First-principles data

| formula | case | theory | remark | result |
|---|---|---|---|---|
| boron–magnesium neutral-atom pair in isolation | lowest electronic state found, classical scattering, repulsive part of the potential, vs. center-of-mass energy | scalar-relativistic CCSD(T) | not checked against measurements | momentum-transfer cross section (at 100 eV) 1.59 Å²; momentum-transfer cross section (at 300 eV) 0.771 Å²; momentum-transfer cross section (at 1000 eV) 0.298 Å²; momentum-transfer cross section (at 3000 eV) 0.0964 Å² |
| strontium–cesium neutral-atom pair in isolation | lowest electronic state found, classical scattering, repulsive part of the potential, vs. center-of-mass energy | scalar-relativistic MP2 | not checked against measurements; less sure, as one determinant describes the pair poorly | momentum-transfer cross section (at 3000 eV) 1.01 Å² |
| yttrium–tellurium neutral-atom pair in isolation | lowest electronic state found, classical scattering, repulsive part of the potential, vs. center-of-mass energy | scalar-relativistic ωB97M-V | not checked against measurements | momentum-transfer cross section (at 100 eV) 5.71 Å²; momentum-transfer cross section (at 300 eV) 3.48 Å²; momentum-transfer cross section (at 1000 eV) 1.89 Å²; momentum-transfer cross section (at 3000 eV) 1.00 Å² |
| germanium–mercury neutral-atom pair in isolation | lowest electronic state found, classical scattering, repulsive part of the potential, vs. center-of-mass energy | scalar-relativistic MP2 | not checked against measurements | momentum-transfer cross section (at 100 eV) 4.83 Å²; momentum-transfer cross section (at 300 eV) 3.17 Å² |